We ran DFT-PBEsol on FeWP2 in P6_3/mmc and found that its volume is 12.9 Å^3/atom.